Computed values

TlNbO4 (P2/c)
functional: HSE12s+SOC
Debye temperature derived from elastic moduli: 371.4 K

Cs2HfCl4Br2 (C2/m)
functional: optB88-vdW
Debye temperature derived from elastic moduli: 150.1 K

Cu3NbSe2Te2 (Cmm2)
functional: r2SCAN
Debye temperature derived from elastic moduli: 227.7 K

LaBiScAlO6 (R3)
functional: PBEsol
Debye temperature derived from elastic moduli: 490.0 K